Simulation summary

Q: What does r2SCAN+rVV10 give for carbon nitride [No. 160]?
A: The mass density is 2.23 g cm⁻³ and the crystal binding energy relative to isolated atoms is 5.78 eV atom⁻¹.
In the lab, C3N4 (cubic (c-C3N4), primitive) shows a density of 2.62 g/cm³ (X-ray density, recovered to ambient, X-ray diffraction).

Q: What does r2SCAN+rVV10 give for Bi2MoO5Br2 [Amm2]?
A: The mass density is 6.31 g cm⁻³, the formation energy ΔE_cp relative to the most competing phases is 100 meV/atom and the crystal binding energy relative to isolated atoms is 4.32 eV atom⁻¹.

Q: What does DFT (PBE) give for orthorhombic dysprosium chromite?
A: The mass density is 7.87 g cm⁻³ and the formation energy ΔE_cp relative to the most competing phases is -32 meV/atom.
Experiment gives it a density of 7850 kg/m³.

Q: What does r2SCAN meta-GGA give for half-Heusler lithium zinc nitride?
A: The mass density is 4.98 g cm⁻³, the formation energy ΔE_cp relative to the most competing phases is -96 meV/atom and the crystal binding energy relative to isolated atoms is 3.00 eV atom⁻¹.
Experimentally, LiZnN (F-43m) has a density of 4.61 g/cm³ (antifluorite type).